Within HSE06, Pb$_2$HfZrO$_6$ (space group R3) (carriers: holes) is found to have a HSE06 hole effective mass along the lightest direction of 0.89 m0, a HSE06 hole effective mass along the heaviest direction of 0.90 m0, an assured HSE06 hole DOS effective mass of 2.24 m0, a HSE06 hole complexity factor of 3.9, an assured N$_v$*K* for holes (HSE06) of 3.9 and a minimum vertical separation between the two highest valence bands near the VBM (HSE06) of 0.59 eV.

Within HSE06, In$_3$AsSe$_2$S (space group Cm) (carriers: holes) is found to have a HSE06 hole effective mass along the lightest direction of 0.23 m0, a HSE06 hole effective mass along the heaviest direction of 9.32 m0, an assured HSE06 hole DOS effective mass of 1.32 m0, a HSE06 hole complexity factor of 5.2, an assured N$_v$*K* for holes (HSE06) of 4.1 and a minimum vertical separation between the two highest valence bands near the VBM (HSE06) of 0.28 eV.

Within HSE06, AgOF (space group P2$_1$/c) (carriers: holes) is found to have a HSE06 hole effective mass along the lightest direction of 1.03 m0, a HSE06 hole effective mass along the heaviest direction of 2.24 m0, an assured HSE06 hole DOS effective mass of 1.64 m0, a HSE06 hole complexity factor of 1.1, an assured N$_v$*K* for holes (HSE06) of 1.1 and a minimum vertical separation between the two highest valence bands near the VBM (HSE06) of 0.21 eV.

chalcopyrite BeSiAs$_2$ (carriers: holes) was studied in HSE06, where its HSE06 hole effective mass along the lightest direction equals 0.37 m0, its HSE06 hole effective mass along the heaviest direction equals 0.38 m0, its assured HSE06 hole DOS effective mass equals 0.60 m0, its HSE06 hole complexity factor equals 2.0, its assured N$_v$*K* for holes (HSE06) equals 2.0 and its minimum vertical separation between the two highest valence bands near the VBM (HSE06) equals 0.00 eV.

Hg$_2$GeSe$_4$ (space group I$\bar{4}$) (carriers: holes) was studied in HSE06, where its HSE06 hole effective mass along the lightest direction equals 0.61 m0, its HSE06 hole effective mass along the heaviest direction equals 0.78 m0, its assured HSE06 hole DOS effective mass equals 0.61 m0, its HSE06 hole complexity factor equals 0.9, its assured N$_v$*K* for holes (HSE06) equals 0.9 and its minimum vertical separation between the two highest valence bands near the VBM (HSE06) equals 0.05 eV.

Ag2CdSnSeS3 (space group Pc) (carriers: holes) was studied in HSE06, where its HSE06 hole effective mass along the lightest direction equals 0.83 m0, its HSE06 hole effective mass along the heaviest direction equals 1.50 m0, its assured HSE06 hole DOS effective mass equals 1.21 m0, its HSE06 hole complexity factor equals 1.1, its assured N$_v$*K* for holes (HSE06) equals 1.1 and its minimum vertical separation between the two highest valence bands near the VBM (HSE06) equals 0.03 eV.

LaAsO$_3$ (space group P2$_1$/m) (carriers: holes) was studied in HSE06, where its HSE06 hole effective mass along the lightest direction equals 0.62 m0, its HSE06 hole effective mass along the heaviest direction equals 12.18 m0, its assured HSE06 hole DOS effective mass equals 2.22 m0, its HSE06 hole complexity factor equals 3.8, its assured N$_v$*K* for holes (HSE06) equals 2.7 and its minimum vertical separation between the two highest valence bands near the VBM (HSE06) equals 0.08 eV.

Within HSE06, pre-perovskite PbTiO$_3$ (space group I4/m) (carriers: holes) is found to have a HSE06 hole effective mass along the lightest direction of 0.85 m0, a HSE06 hole effective mass along the heaviest direction of 2.41 m0, an assured HSE06 hole DOS effective mass of 1.11 m0, a HSE06 hole complexity factor of 1.0, an assured N$_v$*K* for holes (HSE06) of 1.0 and a minimum vertical separation between the two highest valence bands near the VBM (HSE06) of 0.71 eV.

Within HSE06, defect chalcopyrite CdIn$_2$Te$_4$ (carriers: holes) is found to have a HSE06 hole effective mass along the lightest direction of 0.49 m0, a HSE06 hole effective mass along the heaviest direction of 0.62 m0, an assured HSE06 hole DOS effective mass of 0.46 m0, a HSE06 hole complexity factor of 0.8, an assured N$_v$*K* for holes (HSE06) of 0.8 and a minimum vertical separation between the two highest valence bands near the VBM (HSE06) of 0.06 eV.